Relaxed structures from a DFT study of these cases:
- a 2-atom In cluster on a free monolayer of MoS2, with one top S in 16 missing
- a single In adatom on a free monolayer of MoS2, with one top S in 16 missing
- a 3-atom In cluster on a free monolayer of MoS2, with one top S in 16 missing
- a 4-atom In cluster on a free monolayer of MoS2, with one top S in 16 missing
- a 5-atom In cluster on a free monolayer of MoS2, with one top S in 16 missing
- a 6-atom In cluster on a free monolayer of MoS2, with one top S in 16 missing

They can include metastable forms and reference structures, such as a clean host or a free molecule. Learned potentials proposed many of the starting structures, and made any amorphous part.

A slab (In3Mo16S31, net moment 1 μB), relaxed in r2SCAN+rVV10 with the first atom held:
50
Lattice="12.6927 0 0 -6.3464 10.9922 0 0 0 21.7" pbc="T T F"
S 1.587 0.916 2.052
S -3.12 9.135 2.037
S 4.78 0.909 2.068
S 7.947 0.905 2.081
S 11.116 0.906 2.073
S 0.005 3.643 2.08
S 3.182 3.645 2.07
S 9.53 3.643 2.083
S 6.363 3.653 2.079
S -1.569 6.387 2.068
S 1.588 6.393 2.068
S 4.752 6.396 2.055
S 7.955 6.391 2.061
S 0.023 9.141 2.063
S 3.162 9.142 2.055
S 6.35 9.152 2.078
Mo 0.006 1.808 3.631
Mo 3.182 1.812 3.619
Mo 6.36 1.821 3.634
Mo 9.533 1.813 3.638
Mo -1.577 4.561 3.637
Mo 1.594 4.563 3.628
Mo 4.767 4.56 3.624
Mo 7.949 4.561 3.637
Mo -3.145 7.325 3.611
Mo 0.01 7.312 3.627
Mo 3.161 7.331 3.62
Mo 6.353 7.324 3.577
Mo -4.707 10.043 3.559
Mo 4.735 10.043 3.603
Mo -1.55 10.062 3.613
Mo 1.595 10.059 3.627
S -3.169 9.161 5.147
S 1.584 0.852 5.163
S 4.771 0.901 5.174
S 7.944 0.898 5.186
S 11.132 0.864 5.189
S 0.013 3.641 5.184
S 3.179 3.641 5.18
S 9.535 3.643 5.196
S 6.354 3.654 5.187
S -1.577 6.401 5.184
S 1.591 6.395 5.179
S 4.766 6.427 5.152
S 7.922 6.431 5.178
S 0.016 9.143 5.184
S 3.19 9.141 5.194
In 6.361 9.24 5.848
In -3.658 7.797 7.495
In 6.002 6.837 7.687

A slab (In4Mo16S31), relaxed in r2SCAN+rVV10 with the first atom held:
51
Lattice="12.6927 0 0 -6.3464 10.9922 0 0 0 21.7" pbc="T T F"
S 1.587 0.916 2.052
S 9.523 3.648 2.045
S 4.759 0.898 2.056
S 7.927 0.895 2.054
S 11.115 0.897 2.068
S 0.002 3.644 2.061
S 3.167 3.649 2.055
S 6.339 3.644 2.054
S -1.59 6.399 2.06
S 1.589 6.395 2.06
S 4.742 6.386 2.06
S 7.936 6.404 2.067
S -3.159 9.135 2.052
S -0.002 9.138 2.054
S 3.158 9.132 2.06
S 6.34 9.14 2.123
Mo 0.021 1.815 3.62
Mo 3.174 1.821 3.61
Mo 6.342 1.812 3.612
Mo 9.506 1.822 3.602
Mo 7.932 4.547 3.6
Mo -1.589 4.562 3.611
Mo 1.585 4.564 3.616
Mo 4.753 4.55 3.615
Mo -3.163 7.33 3.621
Mo 0 7.31 3.613
Mo 3.174 7.311 3.615
Mo 6.312 7.283 3.612
Mo 4.719 10.044 3.613
Mo -4.72 10.082 3.596
Mo -1.581 10.056 3.609
Mo 1.572 10.06 3.613
S 1.596 0.897 5.182
S 4.758 0.898 5.163
S 7.929 0.901 5.165
S 11.09 0.896 5.155
S 3.167 3.642 5.173
S 6.348 3.642 5.165
S 9.517 3.646 5.163
S -0.001 3.651 5.167
S -1.582 6.393 5.167
S 1.582 6.394 5.165
S 4.754 6.379 5.189
S 7.921 6.382 5.154
S -0.007 9.14 5.172
S 3.157 9.147 5.189
S -3.172 9.153 5.182
In 6.413 9.181 5.744
In 6.39 6.579 7.455
In 4.148 10.462 7.455
In 7.051 9.547 8.577

A slab (In4Mo16S31), relaxed in PBEsol with the first atom held:
51
Lattice="12.6927 0 0 -6.3464 10.9922 0 0 0 21.7" pbc="T T F"
S 1.587 0.916 2.052
S 3.168 3.651 2.048
S 9.526 3.654 2.042
S -0.002 9.14 2.049
S 4.763 0.903 2.054
S 7.927 0.899 2.052
S 11.12 0.899 2.07
S 0.003 3.642 2.058
S 6.342 3.645 2.051
S -1.591 6.404 2.058
S 1.592 6.401 2.056
S 4.744 6.392 2.059
S 7.937 6.41 2.069
S -3.161 9.139 2.052
S 3.16 9.136 2.06
S 6.34 9.142 2.125
Mo 0.024 1.817 3.616
Mo 3.175 1.825 3.597
Mo 6.345 1.817 3.606
Mo 9.508 1.826 3.59
Mo -1.586 4.566 3.6
Mo 1.587 4.567 3.6
Mo 4.753 4.552 3.601
Mo 7.935 4.551 3.591
Mo -3.162 7.335 3.615
Mo 0.002 7.313 3.601
Mo 3.176 7.315 3.607
Mo 6.315 7.283 3.607
Mo 4.718 10.05 3.607
Mo -4.719 10.085 3.59
Mo -1.579 10.06 3.597
Mo 1.571 10.063 3.602
S 4.757 0.9 5.144
S 7.935 0.902 5.147
S 11.088 0.901 5.137
S 3.167 3.646 5.15
S 9.52 3.65 5.142
S 0.003 3.659 5.149
S 6.348 3.651 5.147
S -1.578 6.396 5.149
S 1.582 6.394 5.145
S 7.923 6.382 5.136
S 1.603 0.899 5.166
S 4.755 6.375 5.169
S -0.007 9.143 5.151
S -3.167 9.16 5.165
S 3.151 9.152 5.169
In 6.411 9.183 5.734
In 6.386 6.587 7.427
In 4.151 10.459 7.427
In 7.009 9.527 8.578

A slab (In4Mo16S31), relaxed in rev-vdW-DF2 with the first atom held:
51
Lattice="12.6927 0 0 -6.3464 10.9922 0 0 0 21.7" pbc="T T F"
S 1.587 0.916 2.052
S 7.932 0.903 2.049
S 6.336 3.658 2.048
S 9.522 3.655 2.041
S -0.005 9.15 2.049
S 4.755 0.904 2.051
S 11.113 0.903 2.067
S 0.003 3.651 2.057
S 3.167 3.659 2.052
S -1.596 6.41 2.057
S 1.591 6.403 2.056
S 4.742 6.395 2.058
S 7.935 6.418 2.068
S -3.164 9.147 2.054
S 3.158 9.141 2.057
S 6.34 9.149 2.125
Mo 0.021 1.82 3.628
Mo 3.174 1.83 3.617
Mo 6.342 1.822 3.614
Mo 9.505 1.831 3.613
Mo -1.59 4.571 3.618
Mo 1.584 4.572 3.625
Mo 4.753 4.558 3.626
Mo 7.931 4.557 3.608
Mo -3.166 7.341 3.634
Mo -0.001 7.319 3.618
Mo 3.175 7.322 3.624
Mo 6.311 7.296 3.627
Mo -4.728 10.087 3.616
Mo -1.581 10.067 3.621
Mo 1.57 10.07 3.621
Mo 4.721 10.05 3.627
S 1.595 0.909 5.205
S 4.761 0.911 5.182
S 7.924 0.911 5.183
S 11.092 0.906 5.173
S 3.165 3.649 5.192
S 6.348 3.648 5.183
S -0.005 3.659 5.187
S 9.517 3.658 5.182
S -1.58 6.4 5.187
S 1.577 6.403 5.184
S 4.75 6.388 5.21
S 7.922 6.389 5.173
S -0.006 9.146 5.19
S -3.168 9.163 5.208
S 3.152 9.154 5.209
In 6.399 9.183 5.799
In 6.395 6.567 7.551
In 4.131 10.488 7.55
In -5.511 9.635 8.613
